Calculated properties

1. Co3Ni5 (space group P2/m): HSE06 hybrid DFT (remark: doubtful: the cell isn't fully relaxed) formation enthalpy -0.1 eV/atom
2. Zr5Li (space group P4/mmm): PET-MAD-S 1.6 (machine-learned potential) formation enthalpy 0.1 eV/atom
3. titanium oxide (TiO3) (space group #166): MS-PBEl (remark: doubtful: it includes the strain energy of another functional's geometry) formation enthalpy -1.6 eV/atom
4. Ta2VSi2Ge (space group Cmmm): r²SCAN+D3(BJ) formation enthalpy -0.2 eV/atom
5. Ba-Pt-Zn-In compound BaPtZnIn (space group #160): r²SCAN+rVV10 (remark: doubtful: it includes the strain energy of another functional's geometry) formation enthalpy -0.6 eV/atom
6. HfZrC (space group P3m1): GAM formation enthalpy -0.2 eV/atom
7. Ti2CoPtNi2Zn2 (space group C222): DFT-LDA formation enthalpy -0.5 eV/atom
8. GeSbSe3 (space group #148): DFT-LDA formation enthalpy -0.2 eV/atom
9. cobalt germanide (Co7Ge) (space group #225): RPA@PBEsol (remark: doubtful: it includes the strain energy of another functional's geometry) formation enthalpy 0.0 eV/atom
10. copper gallium sulfide (CuGa2S4) (space group #82): DFT (PBEsol) formation enthalpy -0.5 eV/atom
11. Li-Ti-Pt-Al compound LiTiPtAl (space group #216): r2SCAN meta-GGA formation enthalpy -0.9 eV/atom
12. GaAl2P2Sb (space group I-4m2): r2SCAN meta-GGA formation enthalpy -0.4 eV/atom